First-principles data

When tetragonal (P42/nmc) ZrO2 with Al on 6.25% of the cation sites and compensating vacancies on 1.56% of the O sites (clamped to the polar phase's (001) plane at 0% biaxial strain, in its own lowest orientation, one quasi-random Zr30Al2O63 cell) is calculated with r²SCAN+rVV10, the density is 5.875 g/cm³ and the effective polar phonon frequency is 221 cm-1.
When an In atom (neighbours O at 2.07, 2.09, 2.09, 2.11 and 2.26 Å; nearest metal Ga at 3.34 Å; 2.65 Å from the defect) at interstitial H (charge +1; as a hydroxyl; nearest metals In at 2.5 Å, In at 2.5 Å, Zn at 2.6 Å, In at 2.7 Å and In at 2.7 Å) in a-InGaZnO<sub>4</sub> (low density, 4.75 g/cc) is calculated with LAK ΔSCF on r²SCAN geometries (remark: not checked against measurements; a learned potential made the glass; without the cell's charged background, about 0.2 eV higher per unit of positive charge), the core-level In 3d binding-energy shift (relative to its element's mean in the defect-free film) is 0.20 eV.
When the initial uptake of MoCl5 after the inhibitor aniline (100 Pa; a full layer wherever it stays) on clean TiN(100) vs. a-SiO<sub>2</sub> with 4.1 OH/nm² (precursor at 10 Pa) is calculated with transition-state theory on rev-vdW-DF2//r²SCAN+rVV10 (no better than guessing on published processes) (remark: this method missed its lab check on sticking probabilities; first steps on ideal surfaces, not a film's selectivity; one patch of a glass that a learned potential made; the limits are for a further step that takes 1 s or no time; the slab has a lower form; this approach missed its lab check on selectivity; uptake on SiO2 may be too low; uptake on TiN(100) is rough), the lower limit of log10 of the uptake rate on TiN(100) over that on SiO2 (400 °C) is -9.1, the lower limit of log10 of the uptake rate on TiN(100) over that on SiO2 (550 °C) is -10.2, the upper limit of log10 of the uptake rate on TiN(100) over that on SiO2 (400 °C) is -7.7 and the upper limit of log10 of the uptake rate on TiN(100) over that on SiO2 (550 °C) is -6.4.
We ran PBEsol ΔSCF on r²SCAN+rVV10 geometries on a C atom (bonded to 3 H and C; one of 3 alike) of intact adsorbed GaEt3 on clean Ru(0001) (coverage 0.99 per nm²) (remark: its lab check passed, but had no case like this; at best metastable, as a reacted form is lower) and found that its core-level C 1s binding energy (from the Fermi level, calibrated to one measured line) is 284.36 eV.
We ran r²SCAN with HSE06 band edges on the Er<sub>Si</sub> defect in tetragonal ordered Ge<sub>0.25</sub>Si<sub>0.75</sub> (space group #115) (an ordered alloy, on the 2g site with 2 Si + 2 Ge neighbours at a mean 2.38 Å) (remark: a charge may not be stable; this method missed its lab check; 4f levels left out) and found that its transition level above valence band (+1/0) is 0.29 eV, its transition level below conduction band (+1/0) is 0.63 eV, its transition level above valence band (0/-1) is 0.45 eV and its transition level below conduction band (0/-1) is 0.48 eV.
When the dissociation step *CH<sub>2</sub>CHCH → *C<sub>2</sub>H<sub>2</sub> + *CH<sub>2</sub> on the (111) facet of Cu is calculated with rev-vdW-DF2 (remark: not checked against measurements), the reaction energy (each species adsorbed separately) is 1.00 eV.
When the In<sub>Zn</sub>–V<sub>Zn</sub> complex in zinc oxide (ZnO) (charge -1, atom: O with 3 Zn at 1.88 to 1.89 Å, 2.1 Å from the defect) is calculated with r2SCAN meta-GGA, the Bader charge of O (ground state) is -1.24 e and the change in the Bader charge of O (from the perfect crystal) is 0.03 e.
When the elementary step CH<sub>2</sub>CC* + * → CHCC* + H* on Mo(321) is calculated with harmonic transition-state theory on RPBE//rev-vdW-DF2, the log10 of the forward rate constant in s⁻¹ (200 °C) is 8.0, the log10 of the forward rate constant in s⁻¹ (300 °C) is 8.8, the log10 of the forward rate constant in s⁻¹ (400 °C) is 9.5 and the log10 of the backward rate constant in s⁻¹ (300 °C, per site at unit coverages) is 3.6.